Calculated properties

ordered Si₀.₅Ge₀.₅ (1 0 0) surface (space group I4̄m2), d_slab = 3.9 Å, hydrogen termination by PBEsol -> slab thickness between the outermost non-H nuclei 2.010 Å, smallest separation between two non-hydrogen atoms 2.341 Å
Al₅Cu (0 0 1) surface (space group P2/m), film thickness 20.0 Å by PBEsol -> theoretical band gap Eg 0.00 eV
ordered MoSe₀.₇₅Te₁.₂₅ (space group Pm), P at the Te position (PTe) (site 2 of 5), doped with 20% phosphorus by LDA -> DOS within ~0.4 eV of EF 0.347 states/eV per atom
C₂GeSi₂ (space group R3m), In at the Si position (InSi) (next to 3 C), doped with 25% indium by PBEsol -> a-axis lattice constant 3.313 Å, c-axis lattice parameter 43.05 Å, average distance from the dopant site to its 3 nearest neighbors 2.127 Å, relative change in mean atomic volume 10.27 %
N₂ScY (0 1 0) surface (space group C2/m), film thickness 8.3 Å by r2SCAN -> surface energy γ 2.57 J/m²
ordered Sn₀.₂Ge₀.₂Si₀.₆ (space group R3m), Sb at the Si position (SbSi) (site 2 of 6), sublattice concentration 1/18 by r2SCAN -> a-axis lattice constant 4.080 Å, c-axis lattice parameter 49.60 Å, average distance from the dopant site to its 4 nearest neighbors 2.664 Å, relative change in mean atomic volume 1.987 %
Cu₅Pt (101̄0) surface (space group P3̄m1), film thickness 4.5 Å by PBEsol -> mean nearest-neighbor separation 2.447 Å, z_max − z_min of the slab's atomic positions 3.318 Å, closest atom–atom distance 2.400 Å
MnNa₂Sb₂Zn (space group P4̄m2), neutral Zn vacancy defect (VZn), 24-atom supercell by PBE -> net magnetic moment of the simulation cell (spin only) 0.001 μB, highest spin moment of any atom 3.699 μB
β-N₄Sn₃ (0001) surface, film thickness 6.9 Å by PBE -> electron affinity χ 4.96 eV
AsBeGeP (space group I2₁2₁2₁) by PBEsol -> compression modulus 83 GPa
spinel Ga₂O₄Zn by PBE -> V/N 10.8 A^3/atom
W2SSe3 (space group P-6m2), Te substituting for Se (site 3 of 3), 1 in 18 by HSE06@PBE -> theoretical E_gap (HOMO-LUMO) 0.953 eV